Simulation summary

Compound; Space group; Case; Method; Energy difference ΔE with respect to the unstrained lattice [meV atom⁻¹]; Uniaxial stress σ (positive in tension) [GPa]
wurtzite MgO; P63mc; +0.8% uniaxial strain parallel to [11-20]; GGA-PBEsol; 0.230; 0.724